the aqueous equilibrium [Cd(C2H4NO2)(H2O)4]⁺ ⇌ [Cd(C2H4NO2)(OH)(H2O)3] + H⁺ (ligand, in any protonation state: glycinate) was studied in ωB97M-V/SMD//B3LYP-D4 with 12 explicit outer waters (remark: this method missed its lab check; the method's mean absolute error on like measurements is 1.6 log units), where its pK_a at 25 °C equals 10.9 and its standard-state reaction Gibbs free energy (25 °C) equals 62.1 kJ/mol.

Within ωB97M-V/SMD//B3LYP-D4 with 12 explicit outer waters, the aqueous equilibrium [B(C6H6O7)(OH)(H2O)] ⇌ [B(C6H5O7)(OH)]⁻ + H2O + H⁺ (ligand, in any protonation state: citrate) (remark: this method missed its lab check; the method's mean absolute error on like measurements is 1.6 log units) is found to have a pK_a at 25 °C of 2.1 and a standard-state reaction Gibbs free energy (25 °C) of 12.0 kJ/mol.